a Ge vacancy near the interface of HfO2/SiO2 on Si0.75Ge0.25(001) strained to Si, 4.5 Å into the Si0.75Ge0.25 from interface 4, the lower (001) face of Si0.75Ge0.25 against SiO2, at a site bonded to 1 Ge + 3 Si; HSE (remark: one site in one model; one charge is only metastable; a nearby site is lower; a lower state of another sort isn't counted; not converged with the cell's size; this method missed its lab check); vertical level above valence band of Si0.75Ge0.25 (charge +2 to +1): -0.09 eV; relaxation energy after the vertical transition (charge +2 to +1): 0.23 eV; mass-weighted displacement ΔQ between the charge states (+2/+1): 2.6 amu^½ Å
SiO2/Si0.75Ge0.25(001) strained to Si, O atom (bonded to 1 H at 1.05 Å and 2 Si at 1.72 to 1.73 Å; bonded to the added H; 4.2 Å into the amorphous SiO2 from the interface) at interstitial H (charge +1; 4.8 Å into the amorphous SiO2 from the interface) in a stack; r2SCAN ΔSCF on HSE06 geometries (remark: atoms' shifts narrowly missed their lab check; one small model of the interface; the alloy is an ordered stand-in); core-level O 1s binding-energy shift (relative to the same atom without the defect): 3.11 eV
polar orthorhombic (Pca21) Hf0.5Zr0.5O2, (101) film at 0% biaxial strain, one quasi-random Hf16Zr16O64 cell, uniform polarization reversal with oxygen crossing the cation planes, through Pbcm; GGA-PBEsol (remark: the same calculation in r2SCAN+rVV10 missed its lab check; real films switch at far lower fields); intrinsic coercive field from the path's steepest slope (forward): 16.5 MV/cm; intrinsic coercive field from the path's steepest slope (backward): 16.5 MV/cm
hexagonal lanthanum sesquioxide, Co_{La} defect, charge -2, spin 1, about C1 symmetry, nucleus: O with 1 Co at 2.29 Å and 5 La at 2.54 to 2.84 Å, 2.29 Å from the atom with the most spin; r2SCAN on HSE06 geometries; quadrupole coupling eQVzz/h of ¹⁷O: -0.99 MHz; net spin on the atom (in its Voronoi cell): 0.036 electrons
zinc-blende gallium monoarsenide, Sn_{Ga}–Vac_{As}, charge +2, atom: As with 3 Ga at 2.44 to 2.48 Å and 1 Sn at 2.70 Å, 2.7 Å from the defect; HSE06 ΔSCF on r2SCAN geometries (remark: such values missed their lab check; one k-point can split like atoms by about 0.3 eV); core-level As 3d binding-energy shift (relative to the perfect crystal): 0.36 eV
alpha-quartz silicon(IV) oxide (P3_221), N_{O}–Li_{i}, charge +1, spin 1/2, about C1 symmetry, nucleus: Si with 3 O at 1.60 to 1.61 Å and 1 N at 1.73 Å, 1.73 Å from the atom with the most spin; HSE; net spin on the atom (in its Voronoi cell): 0.003 electrons; net s spin on the atom (in its PAW sphere): -0.004 electrons; net p spin on the atom (in its PAW sphere): -0.007 electrons; net d spin on the atom (in its PAW sphere): 0.004 electrons
the gas-phase ligand exchange Nb(CH3)3Cl2 + SiH3N(CH3)2 → Nb(N(CH3)2)(CH3)2Cl2 + SiH3CH3; transition-state theory with Eckart tunneling on ωB97M-V//ωB97X-D3(BJ) (remark: not checked against measurements); log10 of the rate constant in cm³ molecule⁻¹ s⁻¹ (100 °C, high-pressure limit): -30.0; log10 of the rate constant in cm³ molecule⁻¹ s⁻¹ (200 °C, high-pressure limit): -27.3; log10 of the rate constant in cm³ molecule⁻¹ s⁻¹ (300 °C, high-pressure limit): -25.5; log10 of the rate constant in cm³ molecule⁻¹ s⁻¹ (400 °C, high-pressure limit): -24.2
Si(100)-(2×1), with one H on each dimer atom, O atom (in C6H14O3V; bonded to C and V; one of 2 alike) of the adsorbed product of the step Si-H* + VO(OiPr)3 → Si-VO(OiPr)2* + iPrOH, coverage 0.85 per nm²; r2SCAN ΔSCF on r2SCAN+rVV10 geometries (remark: not checked against measurements; the product may have lower forms); initial-state part of the O 1s shift (relative to O bonded to C and V in gaseous VO(OiPr)3): 0.88 eV
shorted capacitor of wurtzite Al0.67Sc0.33N (0001) on Pt(111) and under Nb-ended NbN(111), 8 cation planes thick, ordered alloy with zigzag chains of the rarer cation, fcc Pt and rock-salt NbN strained to fit the film, abrupt single-domain model, polarized away from the top interface; PBEsol on r2SCAN+rVV10 geometries (remark: not checked against measurements; the top electrode is strained by up to 5.0%); out-of-plane electric field in the film (negative if it opposes the polarization): 5.2 MV/cm
hydroxylated monoclinic-phase ZrO2(-111) slab with 2.3 on-top OH, 2.3 bridging OH and 2.3 H2O per nm², reaction O-H* + AlMe2(OiPr) → O-AlMe(OiPr)* + CH4 (first ligand exchange), 1.33 nm² supercell; rev-vdW-DF2//r2SCAN+rVV10 (remark: not checked against measurements; other bonds change too); adsorption energy before reaction (negative if bound): -2.08 eV
SiGe (F-43m) with V replacing 3.12% of the Si atoms (7.3×10²⁰ cm⁻³), neutral dopants arranged periodically in an ordered alloy, cell fixed to the undoped r2SCAN cell; r²SCAN (remark: the same calculation in HSE06 missed its lab check); change from spin-orbit coupling in the optical effective mass (undoped host with as many holes in rigid bands): 8 %
the gas-phase ligand exchange MoOCl3 + Al(C2H5)3 → MoO(C2H5)Cl2 + Al(C2H5)2Cl; collision theory for hard spheres 5 Å across (remark: not checked against measurements; no saddle was found, and the real rate may be far lower); log10 of an upper bound on the rate constant in cm³ molecule⁻¹ s⁻¹ (100 °C, high-pressure limit): -9.6; log10 of an upper bound on the rate constant in cm³ molecule⁻¹ s⁻¹ (200 °C, high-pressure limit): -9.5; log10 of an upper bound on the rate constant in cm³ molecule⁻¹ s⁻¹ (300 °C, high-pressure limit): -9.5; log10 of an upper bound on the rate constant in cm³ molecule⁻¹ s⁻¹ (400 °C, high-pressure limit): -9.5
(0001) face of bare titanium, ordered monolayer of the thiol C10H5F17S (R-SH → RS* + ½ H2, R = 1H,1H,2H,2H-perfluorodecyl); r2SCAN+rVV10 on rev-vdW-DF2 geometries (remark: this kind of calculation missed its lab check; r2SCAN+rVV10's magnetism here may be an artefact; at one density or more, without spin, though the layer may be magnetic); packing density with the lowest energy per molecule (out of 2.25, 2.69 and 3.37): 2.25 molecules/nm²
amorphous 1:2:1 indium-gallium-zinc oxide, O atom (bonded to 3 Ga; 3.30 Å from the defect) at an O vacancy holding one H (charge -1; as H on metal; the missing O was bonded to 1 In and 2 Zn; nearest metals Zn at 1.7 Å, Zn at 1.9 Å, In at 2.3 Å, Ga at 3.3 Å and Ga at 3.7 Å); LAK on r2SCAN geometries (remark: such values missed their lab check; a learned potential made the glass; metals trap two of the electrons, and in HSE06 such forms are almost never as stable as charge +1); quadrupole coupling C_Q of ¹⁷O: 4.18 MHz
AlN(10-10) passivated with one OH group on every outermost Al and one H atom on every outermost N, band of the Al-O stretch of O bonded to Al and Hf (mixed with the Hf-O stretch of O bonded to Al and Hf; one mode per cell) at the reacting site after the step O-H* + HfCl4 → O-HfCl3* + HCl, 0.9 nm² surface cell; rev-vdW-DF2 (remark: the product may have lower forms); harmonic wavenumber: 898 cm-1
tetraboron carbide (B4C) (Cm), Li_{i} defect; DD-RSH-CAM (remark: this charge state isn't settled); distance from the Li atom to its nearest neighbour, B (charge -1): 1.92 Å
zircon-type hafnium(IV) silicate, P_{Si}–Y_{Hf}, charge -2, atom: P with 3 O at 1.57 to 1.59 Å and 1 Si at 2.30 Å, part of the defect; r²SCAN; Bader charge of P (ground state): 2.30 e
silicon vacancy close to the Si(001)/Al2O3 interface, site coordinated to 4 Si in the Si layer, 8.6 Å below its upper (001) interface with Al2O3 (interface 1); r²SCAN (remark: one site in one model; one charge is only metastable; the defect moves or rebonds away from this site; the same calculation in HSE06 missed its lab check); transition level above valence band of Si (-1/-2): 0.83 eV
(110) face of bare tungsten, ordered monolayer of the carboxylic acid C13H26O2 (R-COOH → RCOO* + ½ H2, R = dodecyl), molecules packed at 4.72 per nm², 1 to a cell; rev-vdW-DF2 (remark: this kind of calculation missed its lab check; a carboxylate has bent over, and binds through its carbon too); monolayer thickness (from the uncoated surface's top atom to the molecules', not counting H): 14.4 Å
MgZnO2 (Pmc2₁) with 12.5% In substitution for Mg (2.6×10²¹ cm⁻³), ordered alloy, neutral dopants in a periodic supercell, undoped r2SCAN lattice parameters, without SOC; LAK on r2SCAN geometries (remark: not checked against measurements); shift of the valence band edge on doping (aligned at the host's cores): -0.071 eV; spectral weight kept by the valence band edge: 97 %; share of the valence band edge on In: 0.5 %; shift of the conduction band edge on doping (aligned at the host's cores): -0.484 eV; spectral weight kept by the conduction band edge: 93 %; share of the conduction band edge on In: 17 %
diamond-cubic Ge (Fd-3m), Ga on Ge's site next to S on Ge's site, net spin 1 μB at charge 0 and 0 μB at charge -1; DD-r2SCAN (remark: it has rearranged away from the named sites; one vibration describes it poorly; from an extrapolated curve; such barriers missed their lab check, and real ones can be far lower); classical capture barrier from the configuration-coordinate curves (hole capture at charge -1): 0.01 eV
cubic scandium sesquioxide (Ia-3), Al_{Sc} defect, C1 geometry, q = +1; r²SCAN; bond length Al-O (the shortest at the defect): 1.821 Å; net spin moment: 1 μB
Rh2Si (Pnma), N_{i}–Vac_{Rh}, vacancy at the Rh 4c site, NN shell Si at 2.47 Å; GGA-PBEsol (remark: not checked against measurements); formation energy relative to that of N's most stable site (extreme Rh-rich limit, where a native defect costs no energy): 2.02 eV; formation energy relative to that of N's most stable site (extreme Si-rich limit, where a native defect costs no energy): 0.00 eV; formation energy relative to that of N's most stable site (chemical potentials midway between their two extremes): 0.21 eV
monoclinic P21/c ZrO2 doped with 12.5% Ti on the cation sites, lattice-matched to the polar phase's (001) plane under -2% biaxial strain, own minimum-energy orientation, cation disorder from a single Zr28Ti4O64 SQS; r2SCAN+rVV10 (remark: not checked against measurements); energy relative to the polar Pca21 film: -33.9 meV per formula unit
reaction Si2Cl6* → 2 SiCl3* on Si-terminated IrSi(011) (axes b < a < c) precovered with 3.8 PF3 per nm², supercell area of 1.57 nm²; harmonic transition-state theory on r2SCAN+rVV10//rev-vdW-DF2 (remark: the same calculation in rev-vdW-DF2 missed its lab check on clean surfaces' barriers; only an estimate, as no saddle converged; may be too fast, as any rise to the separated fragments isn't counted); log10 of the forward rate constant in s⁻¹ (200 °C): -12.4; log10 of the forward rate constant in s⁻¹ (300 °C): -8.1; log10 of the forward rate constant in s⁻¹ (400 °C): -5.2; log10 of the reaction probability per collision from the gas (300 °C, if the layer doesn't block it): -20.2
amorphous 3:2:1 indium-gallium-zinc oxide, In atom (bonded to 6 O; 3.89 Å from the defect) at an O vacancy (charge +2; the missing O was bonded to 1 Ga and 3 Zn; nearest metals Zn at 2.4 Å, Zn at 2.5 Å, Zn at 2.6 Å, Ga at 2.7 Å and In at 3.1 Å); r²SCAN (remark: such values missed their lab check, which had only other elements; a learned potential made the glass); quadrupole coupling C_Q of ¹¹⁵In: 216 MHz; field-gradient asymmetry η: 0.52
TS of the ligand exchange SiH2Br2(g) + AlH3(g) → SiH3Br(g) + AlH2Br(g), via the spin-singlet route; ωB97X-D3(BJ); Al-Br distance (forming bond): 2.38 Å; Al-Br Mayer bond order (forming bond): 0.71
substitutionally Sb-doped Zn2SnO4 (P4122) (12.5% of Sn sites, 1.5×10²¹ cm⁻³), non-SOC calculation, ordered array of neutral impurities, host at its undoped r2SCAN lattice constants; LAK on r2SCAN geometries (remark: not checked against measurements); shift on doping of the lowest level into which the valence band edge splits: -0.187 eV; spectral weight of the lowest level into which the valence band edge splits: 19 %; shift on doping of the second-lowest level into which the valence band edge splits: -0.045 eV; spectral weight of the second-lowest level into which the valence band edge splits: 46 %; shift on doping of the third-lowest level into which the valence band edge splits: 0.007 eV; spectral weight of the third-lowest level into which the valence band edge splits: 32 %
(10-14) surface of MnCl2, reaction Mn* + 2 Cl* + HCOOH(g) → Mn vacancy + MnCl(HCOO)(g) + HCl(g) at a top Mn atom (originally bonded to 5 Cl), 1.58 nm² supercell; r2SCAN+rVV10 (remark: this method missed its lab check on which materials etch); overall reaction energy per atom removed: 3.02 eV
Ga_Si defect near the interface of SiO2 with the polar faces of Al0.25Ga0.75N, 6.0 Å into amorphous SiO2 from interface 1 (metal-polar Al0.25Ga0.75N(0001)/SiO2), site bonded to 4 O; HISS (remark: one site in one model; includes a wider rearrangement of the stack; the same calculation in HSE06 missed its lab check); transition level above valence band of Al0.25Ga0.75N (0/-1): 1.00 eV
HfZrO4 (Pc), Al on Zr's site next to Si on Hf's site, polar orthorhombic phase, Hf and Zr in alternate (001) planes, charge 0, spin 1/2, about C1 symmetry, nucleus: Al with 6 O at 1.91 to 2.12 Å, part of the defect, 4.34 Å from the atom with the most spin; r2SCAN on HSE06 geometries (remark: a lower, rearranged state exists; the isotropic part lacks core polarization); isotropic ²⁷Al hyperfine coupling a: -0.32 MHz; axial ²⁷Al hyperfine coupling b (A∥ = a + 2b): 0.21 MHz
the reaction CO2* → CO* + O* on Mo(321) precovered with 9.0 CO per nm², 1.11 nm² cell; RPBE//rev-vdW-DF2 (remark: not checked against measurements; the layer rearranges into a higher form than its reference, and a lower one may exist; the surface itself rearranges; the layer rearranges into a lower form than its reference; the layer has a lower arrangement that the search missed; the search may have missed a lower arrangement of the layer); reaction energy (each species adsorbed separately): -0.09 eV